DFT results

Crystal; Symmetry; Theory; Remark; Result
zircon-type GdCrO4; -; r²SCAN+U; -; "modulus of rigidity (G) 46 GPa; Young's modulus E 124 GPa"
monoclinic promethium nickel oxide (PmNiO3); P21/m, no. 11; r²SCAN+U; -; formation enthalpy -2.3 eV per atom
tetragonal potassium titanium nickel arsenide (KTiNi5As2); P4/mmm, no. 123; DFT-r2SCAN; -; average volume per atom 16 Å^3/atom
Ag2MoO3(SeO3); P63; r²SCAN+U; -; formation enthalpy -1.1 eV per atom
triclinic TeI6; P-1, no. 2; r²SCAN+rVV10; -; average volume per atom 46 Å^3/atom
Ti2ReNi; Fm-3m; DFT-r2SCAN; -; formation enthalpy -0.4 eV per atom
Al3BO6; P-1; DFT-r2SCAN; -; formation enthalpy -3.0 eV per atom
CaRh2Zn3; P6/mmm; DFT-r2SCAN; -; "density ρ 7.26 g/cm³; crystal binding energy relative to isolated atoms 3.39 eV per atom; electronic DOS g(E_F) 0.34 per eV per atom"
monoclinic thallium copper niobium sulfide (Tl3Cu3Nb2S8); C2, no. 5; DFT-HSE06; -; E_g (HSE06) 2.44 eV
trigonal strontium calcium manganese oxide (SrCaMn2O6); P312, no. 149; r²SCAN+U; -; "density ρ 4.13 g/cm³; E_compound − E_competing phases 47 meV/atom"
Ba2BiAt; P63/mmc; r²SCAN+rVV10; -; calculated band-gap energy 1.3 eV
tetragonal cobalt oxide (CoO2); I4/m, no. 87; DFT-r2SCAN; -; formation enthalpy -1.1 eV per atom
tetragonal silver iridium oxide (Ag4IrO4); I422, no. 97; DFT-r2SCAN; -; formation enthalpy -0.3 eV per atom
α-NaNH2; Fddd, no. 70; G0W0 from r²SCAN, before the exciton; -; calculated G₀W₀ quasiparticle gap (excitonic effects neglected) 4.98 eV
cubic thorium nickel antimonide (Th3Ni3Sb4); I-43d, no. 220; DFT-HSE06; -; calculated E_g^dir 1.19 eV
O′3-type Na3Co2SbO6; -; DFT-r2SCAN; -; formation enthalpy -1.6 eV per atom
orthorhombic intermetallic RbK2Pd2Au5; Cmmm, no. 65; DFT-r2SCAN; -; formation enthalpy -0.2 eV per atom
rhombohedral strontium rhenium oxide (Sr5Re2O12); R-3, no. 148; DFT-r2SCAN; -; average volume per atom 14 Å^3/atom
MnPb4; P-3m1; DFT-r2SCAN; -; "density ρ 10.41 g/cm³; crystal binding energy relative to isolated atoms 2.78 eV per atom; electronic DOS g(E_F) 0.494 per eV per atom"
tetragonal (PCl4)(ClO4); I-4, no. 82; r²SCAN+D4; -; average volume per atom 20 Å^3/atom
FeNiAs; P-62m; DFT-r2SCAN; the magnetic order is undecided; absolute spin polarisation at the Fermi level 17 %
tetragonal Cs2PdI4Br2; I4/mmm, no. 139; DFT-HSE06; -; calculated band-gap energy 0.3 eV
Eu(OCN)2; Fdd2; DFT-r2SCAN; -; formation enthalpy -1.2 eV per atom
orthorhombic potassium sodium calcium bromide (KNaCaBr4); Imma, no. 74; DFT-r2SCAN; -; average volume per atom 36 Å^3/atom